Calculated properties

| Crystal | Theory | Energy from the start [eV] |
|---|---|---|
| Si: silicon with 2 B and 1 N added, and 2 Si removed, in charge state −1, structure de00b1 | PBEsol | -0.45 |